formula & symmetry & functional & electron effective mass m* [m₀] \\
\hline
Cu4Lu4SSe7 & Imm2, #44 & AK13 & 0.40 \\